| Formula | Symmetry | Functional | Remark | Highest zone-center phonon [cm-1] |
|---|---|---|---|---|
| Pt3Zn3Rh2 | C222, No. 21 | DFT (PBEsol) | without LO-TO splitting | 223 |